Task: estimate the r2SCAN result for Mg2Cd2Hg2TeS5 (No. 5) (uniaxial strain ε = -1.5% along [010]).
Answer: strain-induced change in total energy 0.421 meV per atom and uniaxial stress (+ tensile, − compressive) -0.333 GPa

Task: estimate the PBEsol result for Al3N2P (No. 44) (+1.6% biaxial strain parallel to (001), zero out-of-plane strain).
Answer: strain-induced change in total energy 6.562 meV per atom and average in-plane normal stress (+ tensile, − compressive) 4.808 GPa

Q: What does MACE-MPA-0 (machine-learned potential) give for Mg3Cd3Se5Te (No. 156) (-2.4% [0001] uniaxial strain, lateral dimensions fixed)?
A: The strain-induced change in total energy is 3.631 meV per atom and the uniaxial stress (+ tensile, − compressive) is -1.626 GPa.

Q: What does SOGGA11 give for InGaZnO4 (No. 160) (under biaxial strain of -1% in the (10-10) plane)?
A: The strain-induced change in total energy is 1.844 meV per atom and the average in-plane normal stress (+ tensile, − compressive) is -2.041 GPa.

Task: estimate the PET-OMat-S+D3(BJ) (machine-learned potential) result for RbAuC2 (No. 123) (uniaxial strain ε = -1.5% along [001]).
Answer: strain-induced change in total energy 6.858 meV per atom and uniaxial stress (+ tensile, − compressive) -5.775 GPa

Q: What does PBEsol give for MgCN2 (No. 166) (under biaxial strain of -1% in the (11-20) plane)?
A: The strain-induced change in total energy is 2.143 meV per atom and the average in-plane normal stress (+ tensile, − compressive) is -2.942 GPa.

Task: estimate the EAM (force field) result for Pt3Ag2Cu (No. 164) (uniaxial strain ε = -1% along [11-20]).
Answer: strain-induced change in total energy 0.892 meV per atom and uniaxial stress (+ tensile, − compressive) -1.987 GPa

Task: estimate the GFN1-xTB (tight binding) result for 2H-WSe2 (+3% [11-20] uniaxial strain, lateral dimensions fixed).
Answer: strain-induced change in total energy 8.862 meV per atom and uniaxial stress (+ tensile, − compressive) 4.792 GPa

Q: What does MS1 give for zincblende MgSe (under biaxial strain of -0.75% in the (110) plane)?
A: The strain-induced change in total energy is 0.821 meV per atom and the average in-plane normal stress (+ tensile, − compressive) is -0.633 GPa.

Q: What does AM05 give for LiZrPtIn (F-43m) (-1% biaxial strain in the (001) plane)?
A: The strain-induced change in total energy is 1.977 meV per atom and the average in-plane normal stress (+ tensile, − compressive) is -1.826 GPa.

Q: What does TPSS give for wurtzite InSb (P63mc) (+1.5% shear strain between [0001] and [1-100])?
A: The strain-induced change in total energy is 0.388 meV per atom and the shearing stress is 0.231 GPa.

Task: estimate the r2SCAN+D4 result for HgZn3S3Te (No. 160) (uniaxial strain ε = +1.6% along [1-100]).
Answer: strain-induced change in total energy 0.768 meV per atom and uniaxial stress (+ tensile, − compressive) 0.981 GPa